formula & space group & theory & remark & formation energy [eV per atom] \\
\hline
Nb-Rh-Sn compound NbRhSn & F-43m & WC & - & -0.52 \\
calcium silver gold antimonide (Ca4Ag3AuSb4) & Imm2 & DFT (PBEsol) & - & -0.72 \\
Ni2ZrGe2 & I4/mmm & SCAN & - & -0.66 \\
Sn2Ag4S2Te3Se & P1 & HSE06 hybrid DFT & - & -0.25 \\
MgSnCu3Ag & R3m & PET-OMAD-S (machine-learned potential) & - & -0.09 \\
Ag2WS4 & I-42m & rVV10 & - & -0.38 \\
BiMg2Ba4AsSb2 & Pm & r2SCAN meta-GGA & - & -1.09 \\
Ba4SSe3 & P4/mmm & DFT-LDA & - & -2.10 \\
vanadium molybdenum sulfide (VMo2S4) & C2/m & DFT (PBEsol) & not the ground state & -0.89 \\
zinc aluminum tin antimonide (ZnAl2SnSb4) & I-42m & r²SCAN+SOC & - & -0.18 \\
In-Y-Al compound InYAl & P63/mmc & MACE-MPA-0 (machine-learned potential) & - & -0.43 \\
aluminum gallium germanide (AlGa2Ge) & P4/mmm & r2SCAN meta-GGA & - & 0.22 \\